Computed values

When the (001) surface plane of Lu2TiO5 [Cmcm] (10.3 Å film) is calculated with r2SCAN+D3(BJ)-ATM, the ionization energy is 4.7 eV.
When the (11-20) surface plane of InAsF6 [R-3] (11.4 Å film) is calculated with r2SCAN+SOC, the ionization energy is 7.9 eV.
We ran r2SCAN+D4 on a sheet of In3GaSe3S [Pmc21] (1 layer) (remark: doubtful) and found that its ionization energy is 6.3 eV.
We ran HSE12s on the (010) surface plane of MgHgZnS3 [Imm2] (8.0 Å film) and found that its ionization energy is 6.4 eV.
We ran r²SCAN on a neutral Br-on-Cl antisite (Br_Cl) in a sheet of ZrBrCl (36-atom cell) (remark: doubtful) and found that its ionization energy is 4.2 eV.
When the (010) surface plane of sodium gallate [Pna2_1] (3.6 Å film) is calculated with HSE03, the ionization energy is 6.2 eV.
We ran sX-LDA on the (101) surface plane of Cu2ZnI4 [I-42m] (21.3 Å film) and found that its ionization energy is 6.7 eV.
We ran HISS on a neutral Se vacancy (site 4 of 5) in a sheet of TiSn4S5Se5 (30-atom cell) (remark: doubtful) and found that its ionization energy is 6.6 eV.
We ran r²SCAN on the (010) surface plane of PbCuF4 [C2/m] (11.5 Å film) (remark: doubtful: the cells may differ in a second way, such as a distortion that only some of them made, so their differences needn't come from the stated change) and found that its ionization energy is 7.6 eV.
When the (010) surface plane of CsClF2 [C2/m] (12.1 Å film) is calculated with PBEsol+D3, the ionization energy is 6.0 eV.
We ran r2SCAN+rVV10 on the (010) surface plane of marcasite-type osmium ditelluride (16.0 Å film) and found that its ionization energy is 4.9 eV.
When a sheet of GeO [Pca21] (1 layer) is calculated with rVV10, the ionization energy is 5.8 eV.
We ran r²SCAN on the (100) surface of KHg2AlS4 [I222] (12.8 Å film) and found that its ionization energy is 6.3 eV.
We ran r²SCAN on the (100) surface plane of In2STe2 [Imm2] (4.4 Å film) and found that its ionization energy is 5.8 eV.
When the (001) surface plane of BaSn2O3 [Imma] (15.4 Å film) is calculated with GGA-PBEsol, the ionization energy is 4.3 eV.
When the (001) surface plane of SiSn [I2_13] (7.1 Å film, hydrogen-capped) is calculated with HSEsol, the ionization energy is 4.5 eV.
We ran GGA-PBEsol on the (010) surface of CoAsS [Pca21] (5.5 Å film) and found that its ionization energy is 4.7 eV.
When the (110) surface plane of Mg2SSe [I-42d] (6.1 Å film) is calculated with PBEsol+D3, the ionization energy is 5.8 eV.
When the (11-20) surface of HgAsP [P3m1] (5.2 Å film) is calculated with HISS, the ionization energy is 4.9 eV.
When the (010) surface of BaPbHgO2Br2 [Cm] (6.2 Å film) is calculated with HSE, the ionization energy is 6.1 eV.
We ran N12-SX on the (100) surface plane of LaZnPO [P4/nmm] (6.0 Å film) and found that its ionization energy is 4.0 eV.
When the (100) surface plane of Na2LiPSe4 [I-4] (7.1 Å film) is calculated with r²SCAN, the ionization energy is 6.0 eV.
We ran MS1 on the (100) surface plane of thallium gallium diselenide [I4/mcm] (15.9 Å film) and found that its ionization energy is 5.9 eV.
When the (110) surface plane of Sr4O3F2 [C2/m] (10.2 Å film) is calculated with HSE12, the ionization energy is 4.6 eV.